## a parallel bilayer of MgCl2 on ZrS2 midway between AbC AbC and AbC BcA stacking, sites lettered from the bottom, anions in capitals, strained to a common lattice
rev-vdW-DF2 results
remark: not checked against measurements
energy relative to AbC AbC stacking: 15.66 meV per unit cell
interlayer spacing between the facing atomic planes: 3.164 Å
electrostatic potential step (vacuum above minus below): 96.4 mV

## SnSSe/PtSe<sub>2</sub> heterobilayer (SnSSe on top, S-Sn-Se from the bottom) with the top layer slid 1/6 of the long cell diagonal from AbC CaB stacking, sites lettered from the bottom, anions in capitals, strained to a common lattice, AbC AbC is at 1/3
r²SCAN+rVV10 results
remark: not checked against measurements
energy relative to AbC AbC stacking: 60.97 meV per unit cell
interlayer spacing between the facing atomic planes: 3.488 Å
electrostatic potential step (vacuum above minus below): 347.6 mV

## bilayer of BiTeCl (Cl-Bi-Te from the bottom) on BiTeCl (Te-Bi-Cl from the bottom) midway between AbC AbC and AbC BcA stacking, sites lettered from the bottom, anions in capitals
HSE06-D3(BJ) on r²SCAN+rVV10 geometries results
remark: not checked against measurements; sensitive to the layer spacing, which this method didn't relax
energy relative to AbC AbC stacking: 27.45 meV per unit cell

## a parallel bilayer of CdCl2 on HfSe2 in AbC BcA stacking, sites lettered from the bottom, anions in capitals, strained to a common lattice
rev-vdW-DF2 results
remark: not checked against measurements; sensitive to the choice of valence shells
energy relative to AbC AbC stacking: 10.11 meV per unit cell
interlayer spacing between the facing atomic planes: 3.117 Å

## HfSSe stacked AbC CaB on a SnS<sub>2</sub> layer, its Se side down and S side up (Se-Hf-S), sites lettered from the bottom, anions in capitals, strained to a common lattice
r²SCAN+rVV10 results
remark: not checked against measurements
energy relative to AbC AbC stacking: 77.03 meV per unit cell
interlayer spacing between the facing atomic planes: 3.748 Å
electrostatic potential step (vacuum above minus below): -31.8 mV

## ZrSSe (Se-Zr-S from the bottom) on SnS<sub>2</sub> bilayer midway between AbC AbC and AbC BcA stacking, sites lettered from the bottom, anions in capitals, strained to a common lattice
HSE06-D3(BJ) on r²SCAN+rVV10 geometries results
remark: not checked against measurements; sensitive to the layer spacing, which this method didn't relax
energy relative to AbC AbC stacking: 36.74 meV per unit cell

## ZrSSe/HfSe<sub>2</sub> heterobilayer (ZrSSe on top, S-Zr-Se from the bottom) with the top layer slid 1/6 of the long cell diagonal from AbC CaB stacking, sites lettered from the bottom, anions in capitals, strained to a common lattice, AbC AbC is at 1/3
r²SCAN+rVV10 results
remark: not checked against measurements
energy relative to AbC AbC stacking: 50.02 meV per unit cell
interlayer spacing between the facing atomic planes: 3.406 Å
electrostatic potential step (vacuum above minus below): -97.9 mV

## ZrSSe (S-Zr-Se from the bottom) on ZrS<sub>2</sub> bilayer with the ZrS<sub>2</sub> layer on AbC and the ZrSSe layer on BcA sites, sites lettered from the bottom, anions in capitals, strained to a common lattice
DFT (LDA) results
remark: not checked against measurements
energy relative to AbC AbC stacking: 39.76 meV per unit cell
interlayer spacing between the facing atomic planes: 2.955 Å
electrostatic potential step (vacuum above minus below): -47.0 mV
interlayer shear mode of rigid layers: 7.8 cm-1
interlayer breathing mode of rigid layers: 36.4 cm-1

## ZrSSe stacked AbC CaB on a PtSe<sub>2</sub> layer, its Se side down and S side up (Se-Zr-S), sites lettered from the bottom, anions in capitals, strained to a common lattice
r²SCAN+rVV10 results
remark: not checked against measurements
energy relative to AbC AbC stacking: 92.99 meV per unit cell
interlayer spacing between the facing atomic planes: 3.741 Å
electrostatic potential step (vacuum above minus below): -53.2 mV

## bilayer of HfSSe (Se-Hf-S from the bottom) on HfSSe (S-Hf-Se from the bottom) in AbC CaB stacking, sites lettered from the bottom, anions in capitals
r²SCAN+rVV10 results
remark: not checked against measurements
energy relative to AbC AbC stacking: 78.93 meV per unit cell
interlayer spacing between the facing atomic planes: 3.752 Å

## a bilayer of BiTeBr (Te-Bi-Br from the bottom) in AbC BcA stacking, sites lettered from the bottom, anions in capitals
HSE06-D3(BJ) on r²SCAN+rVV10 geometries results
remark: not checked against measurements; sensitive to the layer spacing, which this method didn't relax
energy relative to AbC AbC stacking: 15.55 meV per unit cell

## parallel bilayer of CdI2-type CaCl2 with its upper layer shifted 1/6 of the cell's long diagonal from AbC CaB stacking, sites lettered from the bottom, anions in capitals, AbC AbC is at 1/3
r²SCAN+rVV10 results
remark: not checked against measurements
energy relative to AbC AbC stacking: 38.74 meV per unit cell
interlayer spacing between the facing atomic planes: 3.434 Å